r²SCAN+rVV10//rev-vdW-DF2 run on elementary step CCOH* + * → CCO* + H* on Cu(111) (remark: not checked against measurements) finished: surface reaction energy ΔE, each adsorbate in its own cell = -1.11 eV
r²SCAN-D4/SMD//B3LYP-D4 run on the aqueous cleavage of the Si-Si bond of Si(SiH3)(OH)F-SiH3 (a cluster model of silicon) by HF, 3 further explicit waters, etchant at 1 mol/L, associative path (remark: this method missed its lab check; the change with temperature is unreliable) finished: log10 k (Eyring, per bond, k in s⁻¹, 80 °C, 1 M etchant) = 1.1